First-principles data

RPBE+D3(BJ) run on tetradymite-type Sb2SeTe2, sheet, 1 ML finished: valence band maximum below the vacuum level = 4.9 eV
HSE run on SnPt2S2Te4, sheet finished: valence band maximum below the vacuum level = 5.7 eV
GGA-PBE run on Nb3N5 (001) surface (Cmcm), 10.3-Å-thick slab finished: valence band maximum below the vacuum level = 4.8 eV
HSE run on CuPt-ordered In0.5Ga0.5As (11-20) surface (R3m), 6.2-Å-thick slab finished: valence band maximum below the vacuum level = 5.3 eV